Simulation summary

| Compound | Space group | System | Method | Remark | DOS near E_F (about ±0.2 eV) [states/eV per atom] |
|---|---|---|---|---|---|
| Y2PdGe | P21/m | (110) surface, 10.0 Å film | optB88-vdW | - | 0.860 |
| BaCaZn | - | (110) thin film, thickness of about 11 Å, with substitution of the outermost Ba by Eu | GGA-PBEsol | doubtful | 1.103 |